Simulation summary

Formula & Space group & Theory & Result \\
\hline
triclinic ClLuO4W & P-1, triclinic & DFT (r2SCAN) & volume 16.8 Å³/atom \\
tetragonal AsBaGePd2 & I4/mmm, tetragonal & DFT (r2SCAN) & formation energy -0.78 eV/atom \\
MnPt(CN)3 & C2/m & DFT (PBEsol) & calculated band gap 0.05 eV \\
monazite-type strontium selenate & - & DD-r²SCANH with spin-orbit coupling & excess of the least direct gap over the band gap by DD-r2SCANH 0.03 eV \\
orthorhombic cesium metatitanate (Cs2TiO3) & Cmcm, orthorhombic & HSEsol & magnetic moment 0.00 μB/atom \\
hexagonal NbNiS2 & P6_3mc, hexagonal & DFT (r2SCAN) & density 5.71 g/cm³; energy above competing phases 17 meV/atom; cohesive energy 5.22 eV/atom; states at Fermi level 0.57 per eV per atom \\
Th2CN & R-3m & DFT (r2SCAN) & formation energy -1.10 eV/atom \\
orthorhombic Al2CdTe4 & I222, orthorhombic & r²SCAN+rVV10 & formation energy -0.48 eV/atom \\
orthorhombic Cl6Co2Mg & Pnnm, orthorhombic & r²SCAN+U+rVV10 & magnetic moment 0.00 μB/atom \\
brownmillerite Ca2Co2O5 & Ima2, orthorhombic & r²SCAN+U & magnetisation 0.22 T; size of the spin polarisation at Fermi level 79 %; lead of parallel spins over the best other order -37 meV per magnetic atom \\
hexagonal BaO6SbTa & P-6c2, hexagonal & DFT (r2SCAN) & calculated least direct gap 3.41 eV \\
hexagonal BiCoCsO4 & P6_3, hexagonal & r²SCAN+U & formation energy -1.19 eV/atom \\